[DD-r2SCANH] K₂TiBr₄I₂ (No. 12), at p = 6 GPa: calculated band gap Eg = 2.22 eV
[AK13] K₄LiCuAsP (No. 8) (remark: doubtful): harmonic mean of the directional hole effective masses = 6.655 m_e
[PBEsol] Rb₂FeF₅ (No. 123), under uniaxial strain of -1.5% in the [001] direction (remark: doubtful: the result may have an error that comes from the set-up or the analysis): maximum site-projected spin moment = 3.829 μ_B [measured: unstrained Rb2FeF5 (Pnma): ordered moment 3.4 μB (for Fe, extrapolated to low temperature, non-collinear, neutron diffraction)]
[rVV10] Re2SSeTe2 (P3m1): elastic constant C33 = 56.35 GPa, elastic constant C44 = 8.75 GPa, Poisson's ratio (Voigt–Reuss–Hill average) = 0.337
[r2SCAN] Cs₂HfF₄I₂ (No. 139) (remark: without LO-TO splitting): ω_max(Γ) = 601 cm^-1
[PBEsol] LiPtPd₂ (No. 123): elastic constant C13 = 147.6 GPa, elastic constant C33 = 232.6 GPa, elastic constant C44 = 97.80 GPa, Poisson's ratio (Voigt–Reuss–Hill average) = 0.326, longitudinal wave speed cL in a polycrystal = 4.522 km/s, transverse elastic wave velocity in the polycrystal = 2.298 km/s
[SOGGA] Mo2Ni (I4/mcm), +1.6% biaxial strain in the (001) plane: volume per atom = 13.8 A^3/atom
[PBEsol] NbRuSi (No. 189), in the HfRuSi lattice: D(E) averaged from about 0.2 eV below to about 0.2 eV above EF = 0.962 states/eV per atom